1. P at the symmetric Σ9 (221)[1-10] tilt GB in Ir (fcc), areal solute density 1.13 atoms/nm²: RPBE (remark: the same calculation in r2SCAN missed its lab check) most negative segregation energy among the sites, from the most stable site in bulk Ir (negative = attractive) -1.92 eV